[r2SCAN] tetragonal rubidium tetracyanoborate (#88) (remark: The slope is steeper than 3 meV/K, far beyond any that we have tested, so it's doubtful): temperature derivative of the conduction band minimum energy at room temperature without thermal expansion = -1.37 meV/K, zero-point renormalization of the conduction band minimum at fixed lattice parameters = -533 meV, conduction band edge shift at room temperature (fixed lattice) = -830 meV
[r2SCAN] Y2(CN2)3 (C2/m): temperature coefficient of the valence band edge at room temperature (fixed lattice) = 0.48 meV/K, shift of the valence band top due to zero-point vibrations in a fixed cell = 246 meV, electron–phonon renormalisation of the valence band maximum at room temperature with fixed lattice parameters = 332 meV
[r2SCAN] monoclinic Hf3SnO8 (#3): temperature coefficient of the valence band edge at room temperature (fixed lattice) = 0.53 meV/K, shift of the valence band top due to zero-point vibrations in a fixed cell = 313 meV, electron–phonon renormalisation of the valence band maximum at room temperature with fixed lattice parameters = 408 meV
[r2SCAN] B-Ta2O5 (C2/c): temperature derivative of the conduction band minimum energy at room temperature without thermal expansion = -0.13 meV/K, zero-point renormalization of the conduction band minimum at fixed lattice parameters = -247 meV, conduction band edge shift at room temperature (fixed lattice) = -267 meV
[r2SCAN] breyite (monocalcium silicate) (#2): temperature coefficient of the valence band edge at room temperature (fixed lattice) = 0.75 meV/K, shift of the valence band top due to zero-point vibrations in a fixed cell = 508 meV, electron–phonon renormalisation of the valence band maximum at room temperature with fixed lattice parameters = 637 meV
[r2SCAN] alpha-aluminum orthoarsenate: temperature coefficient of the valence band edge at room temperature (fixed lattice) = 0.60 meV/K, shift of the valence band top due to zero-point vibrations in a fixed cell = 436 meV, electron–phonon renormalisation of the valence band maximum at room temperature with fixed lattice parameters = 548 meV
[r2SCAN] hexagonal cadmium(II) selenide: temperature derivative of the conduction band minimum energy at room temperature without thermal expansion = -0.15 meV/K, zero-point renormalization of the conduction band minimum at fixed lattice parameters = -18 meV, conduction band edge shift at room temperature (fixed lattice) = -56 meV
[r2SCAN] orthorhombic ordered Mg0.5Zn0.5Se (#26): temperature derivative of the conduction band minimum energy at room temperature without thermal expansion = -0.26 meV/K, zero-point renormalization of the conduction band minimum at fixed lattice parameters = -39 meV, conduction band edge shift at room temperature (fixed lattice) = -99 meV